DFT results

Formula & System & Theory & Remark & Reactive adsorption energy from the gas (negative if exothermic) [eV] \\
\hline
bare m-HfO$_2$(001) with adsorbed ClF$_3$ & coverage 0.95 per nm², reacted: split into FCl (on O) and 2 × F (on Hf), 2 Cl-F bonds opened & rev-vdW-DF2//r2SCAN+rVV10 & not checked against measurements; the surface is metastable, as it has a lower form & -4.91 \\
MgCp2 + clean Cu(100) adsorption system & coverage 0.99 per nm², reacted: split into MgC5H5 (on Cu) and C5H5 (on Cu), 5 Mg-C bonds opened & vdW-DF2 & the same calculation in r2SCAN+rVV10 missed its lab check; other products may be lower & -0.91 \\
F$_2$ on GaN(0001) terminated by a 3:1 mix of NH$_2$ and NH$_3$ on the top Ga atoms & coverage 0.95 per nm², reacted: split into F (unbound) and F (on Ga), 1 F-F bond opened & r2SCAN+rVV10 & not checked against measurements; the slab has an unscreened polarization field; other products may be lower & -5.36 \\
SiH2(NEt2)2 adsorbed on fluorinated rutile TiO2(110), with 5.2 terminal F and 5.2 bridging F per nm² & coverage 0.65 per nm², reacted: SiC8H22N2F (with F from the surface, unbound), 1 Si-H bond opened and 1 N-H bond formed & HSE06-D3//r2SCAN+rVV10 & not checked against measurements; electrons probably enter the slab's conduction band, so it's sensitive to the cell and method; depends on the slab's thickness; the surface is metastable, as it has a lower form; other products may be lower & -3.30 \\